Computed values

Compound & Symmetry & Method & Weighted mobility of electrons [cm2/V·s] & Electron mobility along the c axis of a tetragonal, trigonal or hexagonal crystal [cm2/V·s] \\
\hline
ZnAlSbTe & R3m & PBEsol, with HSE06's band energies & 77 & 1500 \\